crystal & symmetry & system & method & remark & result \\
\hline
hydroxylated α-Al$_{2}$O$_{3}$(0001), with 15.3 bridging OH per nm² & - & reaction O-H* + GeCl4 → O-GeCl3* + HCl (first ligand exchange), simulation cell of area 1.37 nm² & rev-vdW-DF2//r2SCAN+rVV10 & not checked against measurements & adsorption energy before reaction (negative if bound) -0.45 eV; reaction energy (from the separated reactants to the separated products) 0.16 eV; reaction energy (from the separated reactants to the separated products, at the best site found) -0.19 eV \\
interstitial In atom in the vicinity of the a-HfO$_{2}$/a-In$_{3}$GaZn$_{2}$O$_{8}$ interface & - & 2.3 Å into the amorphous In3GaZn2O8 from interface 1, bonded to 5 O at charge +3, bonded to 1 In + 4 O at charge +1 & HSE06 & one site in one model; one charge is only metastable; the glass itself may hold the carrier; includes a wider rearrangement of the stack; this method missed its lab check; includes rebonding & mass-weighted displacement ΔQ between the charge states (+3/+1) 13.9 amu^½ Å \\
hydrogen loss from adsorbed SiH$_{2}$Cl$_{2}$ (SiH$_{2}$Cl$_{2}$* → SiHCl$_{2}$* + H*) on the Si-terminated C54-TiSi$_{2}$(111) slab carrying 1.7 preadsorbed C$_{6}$H$_{6}$/nm² & - & A = 1.82 nm² & optB88-vdW//rev-vdW-DF2 & the same calculation in rev-vdW-DF2 missed its lab check on clean surfaces' barriers & reverse activation barrier from the separately adsorbed products 0.59 eV; energy of the transition state relative to the gas-phase reactant -0.66 eV \\
amorphous Ga-Zn oxide (Ga:Zn = 2:1) & - & Ga atom (bonded to 4 O at 1.80 to 1.87 Å), defect-free, quenched sample 4 & LAK on r2SCAN geometries & such values missed their lab check; a learned potential made the glass & quadrupole coupling C_Q of ⁷¹Ga 13.6 MHz \\
hydrogen-terminated silicon (111) with one Si-H bond per top-layer atom & - & etch step (*Si)GeI3 + H2O(g) → *SiH + GeI3(OH)(g) (H2O breaking the last Ge-Si back bond), in-plane cell area of 1.15 nm² & transition-state theory on rev-vdW-DF2//r2SCAN+rVV10 & r2SCAN+rVV10 missed its lab check on barriers; a lower path may exist; a structure isn't fully relaxed & log10 of the rate of crossing the barrier in s⁻¹ (from the gas at 1 Torr, per free site, 25 °C) -28.3; log10 of the rate of crossing the barrier in s⁻¹ (from the gas at 1 Torr, per free site, 250 °C) -15.0; log10 of the rate of crossing the barrier in s⁻¹ (from the gas at 1 Torr, per free site, 600 °C) -7.8; log10 of the rate constant of crossing the barrier in s⁻¹ (from the adsorbed state, 25 °C) -23.2; log10 of the rate constant of crossing the barrier in s⁻¹ (from the adsorbed state, 250 °C) -8.6 \\
a free-standing (101) film of 6 cation layers cut from tetragonal (P42/nmc) Hf0.5Zr0.5O2 & - & indexed on a 3.6 × 3.6 × 5.2 Å cell, Hf and Zr in alternate planes, with 2 H2O taken up on each face, doped with 2 Y for Hf and 1 O vacancy per 45 Å² cell, dopants in the middle layers & PBEsol on r2SCAN+rVV10 geometries & not checked against measurements & solution energy (taking up bixbyite Y2O3 and giving off monoclinic HfO2) -0.297 eV per Y \\
superlattice of alternating (001) layers of anatase TiO$_{2}$ and ZrO$_{2}$ & - & layer thicknesses of 5 and 1 cation planes, stress-free C2 structure & r2SCAN+rVV10 & not checked against measurements & effective coordination number of Zr 5.6; largest displacement of Zr from its ideal site 0.00 Å; largest displacement of O from its ideal site 0.26 Å \\
tantalum disilicide & P6$_{2}$22 & freestanding nanowire (growth direction [10$\bar{1}$0], diameter 0.97 nm), wire stoichiometry Ta$_{14}$Si$_{28}$, 42-atom 1D unit cell, axial current, 300 K, resolved by projection on spheres around the atoms & r²SCAN & partly reconstructed from the ideal cut & share of the ballistic conductance (on the undercoordinated atoms) 85.0 % \\
outward diffusion of F at the Mo(100) surface & - & the most weakly bound atom of an adsorbed layer of 10.1 F atoms/nm² (8 per cell), with the others left on the surface, from its most stable site up to 2.15 Å deep to that on the surface & r2SCAN+rVV10 on rescaled rev-vdW-DF2 geometries & not checked against measurements; a lower route may have been missed; the saddle leads to a state with another adatom moved & overall barrier (without zero-point energy) 0.01 eV \\
interstitial H near the interface of amorphous Al2O3 on SnO(001) & - & on the a-Al$_{2}$O$_{3}$ side, 0.4 Å from interface 1, bonds: 1 O at charge +1, 1 Sn at charge -1 & HISS & one site in one model; shallow levels aren't counted & stable charge across the gap of SnO 1 e \\
amorphous indium gallium zinc oxide with an atomic ratio of In:Ga:Zn = 2:3:1 & - & In atom (bonded to 4 O; to 5 O without the defect; 2.62 Å from the defect) at an O vacancy holding two H (charge +2; as one H on metal and a hydroxyl; the missing O was bonded to 1 In and 2 Ga; nearest metals Ga at 1.8 Å, In at 2.2 Å, Ga at 2.5 Å, Ga at 3.4 Å and Ga at 3.8 Å) & HSE06 on r2SCAN geometries & such values missed their lab check, which had only other elements; a learned potential made the glass & quadrupole coupling C_Q of ¹¹⁵In 465 MHz \\
(101)-oriented alpha-cristobalite SiO$_{2}$ with 4.9 Q3 Si-OH surface sites per nm² & - & band of the C-C stretch of CH bonded to two C and Ru (mixed with the bend of CH bonded to two C and Ru; the higher in wavenumber of 2 such; 2 modes per cell) at the reacting site before the step O-Ru(C5H5)(CO)2* + H2O → O-Ru(OH)(CO)2* + CpH (earlier: RuCpEt(CO)2 binds at O-H and loses Et as C2H6), simulation cell of 1.6 nm² & GGA-PBEsol & not checked against measurements & infrared intensity (per cell, field normal to the surface) 0.4 km/mol \\
gaseous WI6 & - & name: tungsten hexaiodide & G0W0@ωB97X-D3(BJ)//ωB97X-D3(BJ) & not checked against measurements & binding energy of occupied level 7 (counted from the highest, with levels of like energy grouped) 13.3 eV; binding energy of occupied level 8 (counted from the highest, with levels of like energy grouped) 20.9 eV; binding energy of occupied level 9 (counted from the highest, with levels of like energy grouped) 21.9 eV \\
amorphous In-Ga-Zn oxide (In:Ga:Zn = 10:1:1) & - & O atom (bonded to 3 In and 1 Ga at 1.82 to 2.46 Å), defect-free, quenched sample 6 & r2SCAN with semicore states & such values missed their lab check; a learned potential made the glass; the sign means little, as η is near 1 & quadrupole coupling C_Q of ¹⁷O -2.87 MHz \\
reaction Zr(N(CH3)2)3(Cp)* → Zr(cyclo[CCHCHCHCH])(N(CH3)2)3* + H* on Si-terminated ZrSi2(021) (axes c < a < b) & - & - & optB88-vdW//rev-vdW-DF2 & this method puts whole depositions too far uphill & reaction energy (each species adsorbed separately) -1.01 eV \\
gaseous SiH3(iPr-amd) & - & name: (N,N'-diisopropylacetamidinato)silane & G0W0@ωB97X-D3(BJ)//ωB97X-D3(BJ) & - & binding energy of occupied level 19 (counted from the highest, with levels of like energy grouped) 18.3 eV; binding energy of occupied level 20 (counted from the highest, with levels of like energy grouped) 19.2 eV \\
niobium disilicide & P6$_{2}$22 & chromium diffusion via vacancies, on the Nb sublattice, in a pair with one Nb vacancy & RPBE on r2SCAN geometries & not checked against measurements & solute-vacancy binding energy (positive if they attract) 0.25 eV \\
amorphous indium gallium zinc oxide with an atomic ratio of In:Ga:Zn = 5:1:3 & - & O atom (bonded to 2 In and 2 Zn; 3.25 Å from the defect) at interstitial H (charge -1; as a hydroxyl; nearest metals Ga at 2.3 Å, Zn at 2.4 Å, In at 2.7 Å, Zn at 2.8 Å and In at 2.9 Å) & LAK on r2SCAN geometries & such values missed their lab check; a learned potential made the glass; it may ionize in a larger cell; metals trap two of the electrons, and in HSE06 such forms are almost never as stable as charge +1; includes a lasting rearrangement of the glass & quadrupole coupling C_Q of ¹⁷O -2.59 MHz \\
N$_{2}$ on the (0001) face of ruthenium precovered by 1,3-cyclohexadiene at 1.9 per nm² & - & 1.59 nm² cell, chd: 1,3-cyclohexadiene & r2SCAN+rVV10//rev-vdW-DF2 & the same calculation in rev-vdW-DF2 missed its lab check on clean surfaces; the clean surface's cell may differ in width & change in adsorption energy from the clean surface (positive if weaker) 0.09 eV \\
tetragonal BaTiO3 & P4mm & Sc on Ba's site & DD-RSH-CAM & the perfect host is probably unstable at 0 K; less sure for a partly filled d or f shell; this method missed its lab check & transition level above valence band (+1/0) 3.68 eV; transition level below conduction band (+1/0) 0.64 eV \\
bare β-Ga2O3(010) & - & F atom (in F5W; bonded to W, and to Ga of the surface; F-W 2.06 Å, F-surface Ga 1.90 Å) of reacted WF6 (split into F5W (on Ga and O) and F (on Ga)), coverage 0.73 per nm² & HSE06 ΔSCF on r2SCAN+rVV10 geometries & not checked against measurements; the surface is metastable, as it has a lower form; other products may be lower & core-level F 1s binding-energy shift (relative to F bonded to W in gaseous WF6) -2.13 eV \\
interstitial oxygen close to the interface of SiO$_{2}$ with the (11$\bar{2}$0) face of 4H-SiC & - & 0.6 Å from interface 1 in a-SiO$_{2}$, bonded to 2 Si for q = +2 and to 2 Si for q = -2 & r²SCAN & one site in one model; shallow levels aren't counted; its rebonding leaves an atom further out short of a bond; the defect moves or rebonds away from this site; its depth differs with its charge & stable charge with the Fermi level at the VBM of 4H-SiC 2 e; stable charge with the Fermi level at the CBM of 4H-SiC -2 e \\
amorphous Ga-Zn oxide (Ga:Zn = 1:5) & - & O atom (bonded to 4 Zn; 3.47 Å from the defect) at an O vacancy with one H 2.3 Å away (charge -1; as H on metal; the missing O was bonded to 2 Ga and 1 Zn; the metals nearest to the vacant site are Ga at 1.6 Å, Ga at 1.8 Å, Zn at 2.5 Å, Zn at 2.9 Å and Zn at 3.3 Å) & r²SCAN & not checked against measurements; a learned potential made the glass; metals trap two of the electrons, and in HSE06 such forms are almost never as stable as charge +1; without the cell's charged background, about 0.2 eV higher per unit of positive charge; with the core hole its sign may differ & initial-state O 1s binding-energy shift (relative to its element's mean in the defect-free film) -0.32 eV; initial-state O 1s binding-energy shift (relative to the same atom without the defect) 0.17 eV \\
amorphous indium gallium zinc oxide with an atomic ratio of In:Ga:Zn = 2:1:3 & - & O atom (bonded to 1 In and 3 Zn at 1.95 to 2.11 Å), quenched sample no. 6, free of defects & r2SCAN with semicore states & such values missed their lab check; a learned potential made the glass; the sign means little, as η is near 1 & quadrupole coupling C_Q of ¹⁷O -2.37 MHz \\